With hybrid DFT (HSE06), we obtain for the (0001) surface of TiTa6Nb2 (P-3m1) (17.0 Å film) a computed bandgap energy of 0.0 eV.